DFT results

According to mBJ, BaLa2PbO6 [No. 148] has a hole mass (harmonic mean over directions) of 1.162 m_e. At the HSE12s level, Sc2Ti2O7 [No. 227] shows a calculated band gap of 4.36 eV. At the revPBE0 level, Cs2PbZn2S4 [C2/m] (+1.6% biaxial strain in the (001) plane) shows a calculated band gap of 3.03 eV. At the HISS level, LaMnSbO6 [No. 149] (-2% (0001) biaxial strain) shows a calculated band gap of 5.04 eV. At the r2SCAN meta-GGA level, Ni5FeCo4 [No. 123] (remark: doubtful: the cell is unstable against strain in DFT) shows an elastic constant C11 of 201.9 GPa, an elastic constant C12 of 235.8 GPa, an elastic constant C13 of 151.3 GPa, an elastic constant C33 of 342.5 GPa and an elastic constant C44 of 107.1 GPa. At the vdW-DF-C09 level, ScWMo4 [C2/m] shows a calculated band gap of 0.00 eV. At the DFT (PBEsol) level, CoRhAs2 [No. 11] shows a lowest optical phonon at the zone centre (negative if imaginary) of 106.6 cm⁻¹. According to DFT-LDA, GeFBr [No. 12] has a mean electron effective mass of 0.55 electron masses. At the mBEEF level, BaFeN3 [No. 26] shows a density of states within about 0.2 eV of the Fermi level of 0.205 states/eV per atom. At the r2SCAN meta-GGA level, Ca2Co2Cu [No. 71] (↑↑ spin arrangement) shows a density of states within about 0.4 eV of the Fermi level of 0.810 states/eV per atom, a spin polarisation near the Fermi level of -56.69 % and a largest spin moment on one atom of 1.416 μB. According to DFT (PBEsol), Be2HgZn2Se5 [No. 160] (under uniaxial strain of +1.5% in the [11-20] direction) has a volume of 21.5 Å³ per atom. At the WC level, CsKMgPb [No. 40] shows a calculated band gap of 0.00 eV. According to PBEsol+DMFT, NbMnGa [No. 194] has a largest lasting moment of a d shell in the paramagnet of 2.089 μB and a largest instantaneous moment of a d shell of 2.733 μB. According to r2SCAN meta-GGA, orthorhombic perovskite CdTiO3 [No. 62] (under uniaxial strain of +0.8% in the [001] direction) has a longest distance from Ti to its first shell of neighbours of 1.978 Å and a mean transverse strain of -0.241 %. At the DFT (PBEsol) level, Ru2Nb2C3 [No. 12] shows a volume of 11.6 Å³ per atom. According to r2SCAN meta-GGA, Hf5Cd4Al [P4/mmm] (+0.5% biaxial strain in the (001) plane) has a strain normal to the (001) plane of -0.740 %.